DFT results

* bare Si(100), with buckled dimers (p(2×2)), band of the umbrella of CH3 bonded to Si (3 modes per cell) at the reacting site after the step SiMe3Cl → SiMe3* + Cl*, 1.2 nm² cell: DFT-PBEsol (remark: not checked against measurements; the product may have lower forms) infrared intensity (per cell, field normal to the surface) 8.1 km/mol